Simulation summary

r2SCAN+rVV10//rev-vdW-DF2 predicts that cleavage of hydrogen from surface-bound CH3CHO, with CH3CO and H both staying adsorbed, on RuAl(100) terminated by aluminum (remark: the same calculation in rev-vdW-DF2 missed its lab check) has a reaction barrier measured from the adsorbed reactant of 0.72 eV and a saddle-point energy with respect to the gaseous reactant of -0.87 eV.